Calculated properties

We ran PBEsol on La2TiN2TeS in I4mm and found that its energy of mixing from La2TiN2S2 and La2TiN2Te2 in the I4/mmm structure is 15.01 meV/atom.